First-principles data

KMgP [P-43m]; HSEsol; net spin moment: 0.0 μB per atom
NiFeO(AsO4) [P4122]; r2SCAN+U; enthalpy of formation: -1.5 eV atom⁻¹
tetragonal BaRu2Ge2 [I4/mmm]; DFT-r2SCAN; net spin moment: 0.0 μB per atom
trigonal Sr3Cr3N8 [P-3m1]; DFT-r2SCAN; enthalpy of formation: -0.7 eV atom⁻¹
tetragonal GdAu6Si2 [I4/mmm]; DFT-PBE; density: 13.85 g/cm^3; energy relative to the most stable decomposition products: 4 meV atom⁻¹; E_coh: 3.82 eV atom⁻¹; DOS(EF): 0.32 per eV per atom
cubic Cs2Ra2Pt3 [I213]; DFT-r2SCAN; density: 8.75 g/cm^3; energy relative to the most stable decomposition products: 192 meV atom⁻¹; E_coh: 3.40 eV atom⁻¹
triclinic NaMnP2O7 [P1]; r2SCAN+U; density: 3.43 g/cm^3; energy relative to the most stable decomposition products: 32 meV atom⁻¹
orthorhombic Hg7Te3 [Cmc21], non-spin-polarized; DFT-r2SCAN; enthalpy of formation: -0.1 eV atom⁻¹
tetragonal LiGa4 [I4/m]; DFT-PBE; calculated VBM–CBM gap: 0.0 eV
GeAs [R3m]; r2SCAN+D4; density: 5.33 g/cm^3; energy relative to the most stable decomposition products: 101 meV atom⁻¹; DOS(EF): 0.15 per eV per atom; vs expt.: GeAs (tetragonal high-pressure phase (distorted NaCl), quenched, I4mm): density 6.1 g/cm³ (X-ray density)
Cs2KGaF6 [Fm-3m]; r2SCAN+rVV10; density: 4.60 g/cm^3; energy relative to the most stable decomposition products: -53 meV atom⁻¹; E_coh: 4.23 eV atom⁻¹
rhombohedral Ce2Ir6Ge [R-3m]; DFT-PBE; enthalpy of formation: -0.6 eV atom⁻¹
orthorhombic BaOs2O6 [Cmmm]; DFT-r2SCAN; net spin moment: 0.0 μB per atom
rhombohedral Ni2Be9Si [R3m], non-spin-polarized; DFT-r2SCAN; compression modulus: 153 GPa
hexagonal La2Hg3Zn [P6/mmm]; DFT-r2SCAN; shear modulus μ: 26 GPa; modulus of elasticity in tension: 67 GPa
tetragonal Y4MgH6 [I4/mmm]; DFT-r2SCAN; enthalpy of formation: -0.7 eV atom⁻¹